Calculated properties

1. Gd2CoSi2 in C2/m: PBE+U calculated gap between occupied and unoccupied bands at the sampled k-points (may overestimate the band gap, reported as 0 below 0.1 eV) 0.00 eV
2. Sr2CaTi2O7 in I4mm: PBE softest optical mode frequency at q = 0 (negative if unstable) -75.77 1/cm, average high-frequency dielectric constant 5.458
3. hexagonal NaW3O9 in P6/mmm: LDA calculated bandgap 0.0 eV
4. K3RbSeTe4 in Imm2, -1.5% (001) biaxial strain: PBE calculated bandgap 0.9 eV
5. Ba3ZrTi2O9 in P4mm, uniaxial strain ∥ [001]: +1%: PBEsol mean atomic volume 13 Å³/atom
6. MnS in R-3m, -1.6% (0001) biaxial strain: PBEsol magnetization M 0.0 μB/atom
7. monoclinic HfO2: PBEsol m_e* 1.44 m_0
8. Sc4YN5 in R-3m: PBE mean atomic volume 12 Å³/atom
9. In3PAsSb in P3m1: PBE B_0 46 GPa
10. Al6P3AsSb2 in Pm: SevenNet-0 (machine-learned potential) ΔE_f -0.4 eV/atom
11. tetragonal SnO: LDA electronic DOS in a window of about ±0.2 eV centered on the Fermi energy 0.071 states/eV per atom, isotropic shear modulus μ (Hill approximation) 31.86 GPa, Hill Young's modulus E_H 77.76 GPa, elastic stiffness constant C11 107.5 GPa, elastic stiffness constant C12 88.91 GPa, elastic stiffness constant C13 13.73 GPa
12. SiC in Cm: LAK (remark: doubtful: it includes the strain energy of another functional's geometry) ΔE_f 0.4 eV/atom [measured: SiC (phase not stated): formation enthalpy = -65.3 kJ/mol (298 K, marked uncertain)]
13. Zn3S2Te in I-4m2, -4.5% equibiaxial strain in (001), other strain components zero: Stillinger-Weber (force field) softest optical mode frequency at q = 0 (negative if unstable) 93.22 1/cm
14. Ta3WMo4N4 in P4mm, -0.75% (001) biaxial strain: PBE electronic DOS in a window of about ±0.4 eV centered on the Fermi energy 0.312 states/eV per atom
15. HfSnSi2O8 in I-4m2: PBE directionally averaged hole effective mass (harmonic mean) 2.349 m_0
16. Sr2Hg4CdSn in R-3m: PBE (remark: without LO-TO splitting) ω_max(Γ) 109 1/cm
17. LiSr3TaO6 in R-3c: revPBE ΔE_f -2.7 eV/atom
18. Co5SbO12 in C2/m, +2.25% shear strain between [010] and [001]: LDA magnetization M 0.2 μB/atom
19. TiSiGe in Pnma: PBE ΔE_f -0.3 eV/atom
20. Tl3ClBr2 in P-6m2, +2.4% biaxial strain in the (0001) plane, other dimensions held: PBEsol m_e* 0.30 m_0
21. NiFe3O6 in R3: CHGNet 0.3.0 (machine-learned potential) (remark: without LO-TO splitting) ω_max(Γ) 460 1/cm
22. δ-WN in P-6m2, -0.5% biaxial strain in the (11-20) plane: SCAN electronic DOS in a window of about ±0.2 eV centered on the Fermi energy 0.471 states/eV per atom, Fermi velocity averaged over the Fermi surface 7.555 10⁵ m/s, strain energy 1.428 meV per atom, average in-plane stress (σ_xx + σ_yy)/2 (tensile > 0) -4.155 GPa
23. HgBa2FeO4 in P4/mmm: PBEsol magnetization M 0.4 μB/atom
24. InLiO in P4222: PBE electronic DOS in a window of about ±0.4 eV centered on the Fermi energy 0.301 states/eV per atom